Q: What does r2SCAN+rVV10//rev-vdW-DF2 give for Mo(cyclo-C(CH2)CHCHCHCHCH)* → Mo* + cyclo-C(CH2)CHCHCHCHCH* on Mo(110) (remark: this method puts whole depositions too far uphill)?
A: The reaction energy at infinite separation of the adsorbed species is -0.05 eV.

Q: What does r2SCAN+rVV10 give for the reaction C4H12NOSi* + H2 → C4H13NOSi + H* at a full inhibitor layer of bis(dimethylamino)dimethylsilane (bound by SiMe2(NMe2)2 + H* → SiC4H12N* + C2H7N; 1.8 per nm²) on amorphous Al2O3 with 7.2 OH per nm² (1.11 nm² cell) (remark: this method missed its lab check on layers' densities and losses; one patch of a glass that a learned potential made; the slab has a lower form)?
A: The adsorbed-product state energy with respect to the isolated reactants is 1.76 eV, the E(separated products) − E(separated reactants) is 2.37 eV and the energy required to desorb the gaseous product is 0.61 eV.

Q: What does RPBE//r2SCAN+rVV10 give for the etch step (*Si)2(*SiH)SiH + H(g) → (*Si)(*SiH)SiH2 + *Si (H• breaking the Si-Si back bond; doped with As; As in place of a subsurface Si, two bonds from the site) on dimerized Si(100)-(2×1) with one terminal Si-H bond per dimer atom (1.18 nm² slab model) (remark: not checked against measurements; a state is metallic, and so sensitive to the k-mesh; for very heavy doping, and the dopant's effect is uncertain by about 0.1 eV)?
A: The reaction energy ΔEr (product relative to isolated reactants) is -1.75 eV.

Task: estimate the optB88-vdW//r2SCAN+rVV10 result for the reaction Si-H* + HfCl4 → Si-Cl* + HfHCl3 on β-Si3N4(0001) with 6.0 Si-H/nm² and 6.0 NH/nm² (slab cell with a surface area of 1.50 nm²) (remark: not checked against measurements).
Answer: adsorbed-product state energy with respect to the isolated reactants 0.30 eV, E(separated products) − E(separated reactants) 1.03 eV and energy required to desorb the gaseous product 0.73 eV

Task: estimate the rev-vdW-DF2 result for the cleavage of surface-bound HF into adsorbed F and H atoms on the Al-terminated (110) facet of γ-TiAl (remark: not checked against measurements).
Answer: reaction energy at infinite separation of the adsorbed species -1.77 eV

Q: What does rev-vdW-DF2 give for CH3N(CH3)CH2CN(CH3)CH3* → CH3N(CH3)CH2C* + N(CH3)2* on Al/Ni-terminated NiAl(110) (remark: not checked against measurements)?
A: The reaction energy at infinite separation of the adsorbed species is -0.20 eV.

Q: What does HSE06-D3(BJ)//r2SCAN+rVV10 give for the reaction [CH3S]* + Hf(NMe2)4 → NMe2* + [CH3S]Hf(NMe2)3 (Hf(NMe2)4 = tetrakis(dimethylamido)hafnium) at a full inhibitor layer of methanethiol (bound by MeSH + OH* → CH3S* + H2O; 3.3 per nm²), less one molecule per cell, on amorphous HfO2 surface bearing 6.7 OH groups per nm² (slab cell with a surface area of 1.19 nm²) (remark: not checked against measurements; one patch of a glass that a learned potential made)?
A: The E(separated products) − E(separated reactants) is 0.24 eV.

Task: estimate the r2SCAN+rVV10//rev-vdW-DF2 result for the reaction C2H5* → CH3* + CH2* on Si-terminated PtSi(011) (axes b < a < c) (remark: not checked against measurements).
Answer: reaction energy at infinite separation of the adsorbed species 0.22 eV

Task: estimate the r2SCAN+rVV10//rev-vdW-DF2 result for the reaction AlH(CH3)Cl* → AlHCl* + CH3* on Al-terminated RuAl(100) (remark: this method puts whole depositions too far uphill).
Answer: reaction energy at infinite separation of the adsorbed species 0.88 eV

Q: What does ωB97M-V//r2SCAN+rVV10 give for the reaction MoCp2H2 → MoH(C5H5)2* + H* (MoCp2H2 = bis(cyclopentadienyl)dihydridomolybdenum) on hydroxylated m-ZrO2(-111) surface (4.5 bridging OH/nm²) (slab cell with a surface area of 1.33 nm²) (remark: not checked against measurements)?
A: The ΔEr for forming the adsorbed products from the non-interacting reactants, with the surface annealed is -0.12 eV.

Q: What does RPBE//r2SCAN+rVV10 give for the etch step (*Si)SiF3 → *SiF + SiF2(g) (SiF2 leaving; once the site has reacted with 2 F2) on (2×1)-reconstructed Si0.5Ge0.5(100) surface with each dimer atom terminated by one fluorine atom (at the Si that starts bonded to F at 1.56, F at 1.58, F at 1.59 and Si at 2.34 Å, whose 1.59 Å bond breaks, whose 2.34 Å bond breaks, 1.22 nm² cell) (remark: r2SCAN+rVV10 missed its lab check on desorption; may include the relief of strain in an etched pit; one random arrangement of the alloy)?
A: The reaction energy to separated products is 1.26 eV.

Q: What does r2SCAN+rVV10//rev-vdW-DF2 give for surface decomposition of CH3NH2* to CH3NH* + H* on the Al termination of θ-CuAl2(001) (remark: not checked against measurements)?
A: The reaction energy at infinite separation of the adsorbed species is -0.36 eV.

Task: estimate the r2SCAN+rVV10//rev-vdW-DF2 result for the reaction Ni(CO)2* → Ni(CO)* + CO* on Ni-terminated δ-Ni2Si(100) (axes b < a < c) (remark: this method puts whole depositions too far uphill).
Answer: reaction energy at infinite separation of the adsorbed species -0.34 eV

Task: estimate the RPBE//rev-vdW-DF2 result for the reaction Ru(PhEt)(chd)* → Ru(chd)* + PhEt* on Ru(10-11) (PhEt: ethylbenzene, chd: 1,3-cyclohexadiene) (remark: this method puts whole depositions too far uphill).
Answer: reaction energy at infinite separation of the adsorbed species -2.04 eV

Task: estimate the r2SCAN+rVV10//rev-vdW-DF2 result for the dissociation of adsorbed Ta(CH3)2 into adsorbed Ta(CH3) and CH3 on the Si-terminated TaSi2(10-12) surface (remark: this method puts whole depositions too far uphill).
Answer: reaction energy at infinite separation of the adsorbed species -0.60 eV

Task: estimate the RPBE//rev-vdW-DF2 result for the reaction AlH2(N(CH3)3)* → AlH2* + N(CH3)3* on Al/Rh-terminated RhAl(110) (remark: this method puts whole depositions too far uphill).
Answer: reaction energy at infinite separation of the adsorbed species 0.39 eV

Task: estimate the r2SCAN on r2SCAN+rVV10 geometries result for the reaction Si-CH3 + H2 → Si-H + CH4 of one molecule with one Si-CH3 bond in organosilicate glass (SiCOH) with CH3/Si = 1 (Si22C22O33H66 model) (site-averaged over 3 representative bonds) (remark: the same calculation in r2SCAN+rVV10 missed its lab check on reaction energies; the glass is a bond-switching model).
Answer: reaction energy (relative to the gas-phase molecule and pristine glass, by-product in the gas phase, negative if exothermic) -0.19 eV

Task: estimate the r2SCAN+rVV10//rev-vdW-DF2 result for *CH3 decomposition to *CH2 + *H over Rh(111) already covered by 6.0 CH3/nm² (lateral cell area: 1.01 nm²) (remark: not checked against measurements; the search may have missed a lower arrangement of the layer; the slab's lower magnetic state isn't used).
Answer: reaction energy at infinite separation of the adsorbed species -0.09 eV

Task: estimate the optB88-vdW//rev-vdW-DF2 result for the F-transfer step from adsorbed SiH3F to the W(110) surface, SiH3F* → SiH3* + F* (remark: not checked against measurements).
Answer: reaction energy at infinite separation of the adsorbed species 0.25 eV

Task: estimate the RPBE//rev-vdW-DF2 result for the dissociation of Mo(NH)F5* into MoF5* and NH* on Mo/N-terminated β-Mo2N(001) (remark: this method puts whole depositions too far uphill).
Answer: reaction energy at infinite separation of the adsorbed species -1.68 eV

Task: estimate the r2SCAN+rVV10 result for the etch step *Ga + *OH + HF(g) + HF(g) → *Ga-F + HF(g) + H2O(g) (HF turning OH into H2O, with a second HF as the proton's relay) on GaN(10-10), with one OH on each top Ga and one H on each top N (0.99 nm² cell) (remark: not checked against measurements).
Answer: net energy change from isolated reactants to isolated products -0.25 eV, energy of the adsorbed products relative to the separated reactants -1.54 eV and total desorption energy of the two gaseous products 1.29 eV

Task: estimate the optB88-vdW//rev-vdW-DF2 result for the reaction HF* → F* + H* on Si-terminated tetragonal WSi2(112) (remark: not checked against measurements).
Answer: reaction energy at infinite separation of the adsorbed species -2.15 eV

Q: What does RPBE//rev-vdW-DF2 give for the reaction Ti(NH2)CpCl2* → Ti(NH2)CpCl* + Cl* on N/Ti-terminated TiN(100) (remark: this method puts whole depositions too far uphill)?
A: The reaction energy at infinite separation of the adsorbed species is -0.43 eV.

Task: estimate the r2SCAN+rVV10//rev-vdW-DF2 result for SiH3N(CH3)2* → SiH2N(CH3)2* + H* on Ni/Si-terminated NiSi(111) (remark: not checked against measurements).
Answer: reaction energy at infinite separation of the adsorbed species -1.30 eV

Task: estimate the r2SCAN+rVV10//rev-vdW-DF2 result for surface decomposition of AlH2Br* to AlHBr* + H* on the Al termination of Al3Ti(110) (remark: this method puts whole depositions too far uphill).
Answer: reaction energy at infinite separation of the adsorbed species 0.06 eV

Task: estimate the r2SCAN+rVV10//rev-vdW-DF2 result for the formation of Al(CH3CH(CH2)CH3)2* and acac* from (acac)Al(CH3CH(CH2)CH3)2* on IrAl(110) terminated by both Al and Ir atoms (acac: acetylacetonate) (remark: this method puts whole depositions too far uphill).
Answer: reaction energy at infinite separation of the adsorbed species 0.13 eV

Q: What does rev-vdW-DF2 give for surface decomposition of CHNH* to CNH* + H* on the Si termination of NbSi2(10-12) (remark: not checked against measurements)?
A: The reaction energy at infinite separation of the adsorbed species is -0.16 eV.

Q: What does r2SCAN+rVV10//rev-vdW-DF2 give for the surface reaction Si2H6_ads → SiH3SiH2_ads + H_ads on tetragonal MoSi2(110) terminated by both Mo and Si atoms (remark: not checked against measurements; an adsorbate has partly split)?
A: The reaction energy at infinite separation of the adsorbed species is -0.34 eV.

Q: What does RPBE//r2SCAN+rVV10 give for the reaction Si2H6(g) → Si2H5* + H* (dissociative adsorption; Si2H5 goes to the Si atom and H to the As atom) at the two atoms of one dimer (bare Si and bare As) on unpassivated, adsorbate-free Si(001) surface, 2×1 (lateral cell area of 2.36 nm²) (remark: not checked against measurements; its electronic state is in doubt)?
A: The ΔE_rxn from the separated reactants to the product is -0.39 eV.

Q: What does rev-vdW-DF2 give for the reaction cyclo[CH2CH2CH2CH2CH2]* → cyclo[CH2CH2CH2CH2CH]* + H* on Si-terminated TiSi(210) (axes b < c < a) (remark: not checked against measurements)?
A: The reaction energy at infinite separation of the adsorbed species is 0.39 eV.

Task: estimate the RPBE//rev-vdW-DF2 result for SiH4* dissociation to SiH3* + H* over Br-precovered (8.8 nm⁻²), Si-terminated C54-TiSi2(111) (lateral cell area: 1.36 nm²) (remark: not checked against measurements; the surface itself rearranges; the layer rearranges into a lower form than its reference; an adsorbed state may be short-lived; the layer has a lower arrangement that the search missed; the search may have missed a lower arrangement of the layer; may include a further rebuilding of the surface; the layer is metastable).
Answer: reaction energy at infinite separation of the adsorbed species 0.88 eV

Q: What does optB88-vdW//r2SCAN+rVV10 give for the reaction [C5H7O2]* + MoO2Cl2 → Cl* + [C5H7O2]MoO2Cl* at a full inhibitor layer of acetylacetone (enol) (bound by Hacac + OH* → C5H7O2* + H2O; 0.7 per nm²) on methylated amorphous SiO2 (a model of SiOCH), with 2.8 Si-CH3 and 1.4 OH per nm² (1.45 nm² cell) (remark: not checked against measurements; one patch of a glass that a learned potential made; the slab may have a lower form)?
A: The adsorbed-product state energy with respect to the isolated reactants is 0.73 eV.